Calculated properties

The (010) surface of BaPdIn (space group C2/m) (4.7 Å film) was studied in PBEsol, where its specific surface energy equals 0.82 J/m2.
Within PBEsol, the (100) face of Mo3CrC4 (space group Imm2, #44) (7.1 Å thick) is found to have a specific surface energy of 3.65 J/m2.
Within MACE-MPA-0 (machine-learned potential), the (100) face of Sc2Cu2Zn (space group P4/mbm, #127) (10.5 Å thick) is found to have a specific surface energy of 1.29 J/m2.
Within MACE-MPA-0 (machine-learned potential), the (110) face of Sc5Bi4Se (space group I4/mmm, #139) (11.7 Å thick) is found to have a specific surface energy of 0.38 J/m2.
Within LDA, the (110) face of MgYPdAg (space group F-43m, #216) (21.6 Å thick) (remark: doubtful: it includes the strain energy of another functional's geometry) is found to have a specific surface energy of 1.29 J/m2.
Within r2SCAN, the (110) face of Ti5Pd3 (space group P4/mmm, #123) (4.1 Å thick) is found to have a specific surface energy of 1.98 J/m2.
Within r2SCAN+rVV10, the (100) surface of Co4Ni5 (space group I4/mmm) (3.7 Å film) (remark: doubtful: it includes the strain energy of another functional's geometry) is found to have a specific surface energy of 2.84 J/m2.
The (010) surface of HfW2RuO8 (space group Cmm2) (3.4 Å film) was studied in r2SCAN+rVV10, where its specific surface energy equals 1.31 J/m2.
Within HSE12s, the (100) face of Ga2BN3 (space group Imm2, #44) (4.4 Å thick) (remark: doubtful: it includes the strain energy of another functional's geometry) is found to have a specific surface energy of 1.78 J/m2.
The (10-10) face of Sc2TiB6 (space group P6/mmm, #191) (4.6 Å thick) was studied in PBEsol, where its specific surface energy equals 3.23 J/m2.
The (001) face of TaPt2Pd (space group Pmmn, #59) (14.5 Å thick) was studied in PBEsol, where its specific surface energy equals 2.09 J/m2.
The (001) face of ZrCoGe (space group Pnma, #62) (10.7 Å thick) was studied in r2SCAN, where its specific surface energy equals 2.53 J/m2.
The (11-20) face of Zr2O (space group P-3m1, #164) (8.2 Å thick) was studied in HSE06 (remark: doubtful: it includes the strain energy of another functional's geometry), where its specific surface energy equals 1.92 J/m2.
Within r2SCAN+rVV10, the (110) face of CrCu8 (space group I4/mmm, #139) (10.8 Å thick) is found to have a specific surface energy of 2.01 J/m2.
Within PET-OMat-S (machine-learned potential), the (100) face of V5GaAl2 (space group I4/mmm, #139) (5.5 Å thick) is found to have a specific surface energy of 1.93 J/m2.
Within HISS, the (110) face of Sc3AgIn2 (space group P4/mmm, #123) (4.7 Å thick) (remark: doubtful: it includes the strain energy of another functional's geometry) is found to have a specific surface energy of 1.15 J/m2.
The (110) surface of VSnO4 (space group I41md) (13.9 Å film) was studied in PET-OMat-S (machine-learned potential), where its specific surface energy equals 0.95 J/m2.
The (100) face of Cu5Al2Si (space group I4/mmm, #139) (7.5 Å thick) was studied in HSE06 (remark: doubtful: it includes the strain energy of another functional's geometry), where its specific surface energy equals 1.18 J/m2.
The (100) face of Zr2Al3 (space group Fdd2, #43) (7.2 Å thick) was studied in PET-OMat-S (machine-learned potential), where its specific surface energy equals 1.70 J/m2.
The (001) face of CaTiF6 (space group Fm-3m, #225) (12.3 Å thick) was studied in r2SCAN, where its specific surface energy equals 0.33 J/m2.
Within MACE-MPA-0 (machine-learned potential), the (110) face of MnFe2CoNi2 (space group P4/mmm, #123) (5.2 Å thick) is found to have a specific surface energy of 2.24 J/m2.
Within r2SCAN, the (010) face of In4Bi (space group C2/m, #12) (4.7 Å thick) (remark: doubtful: it includes the strain energy of another functional's geometry) is found to have a specific surface energy of 0.34 J/m2.
The (101) face of Y3Ge2 (space group P4/mbm, #127) (7.3 Å thick) was studied in AM05 (remark: doubtful: it includes the strain energy of another functional's geometry), where its specific surface energy equals 1.55 J/m2.
Within MS0, the (110) surface of Pd2Ag2Al (space group I4/mmm) (4.1 Å film) (remark: doubtful: it includes the strain energy of another functional's geometry) is found to have a specific surface energy of 1.34 J/m2.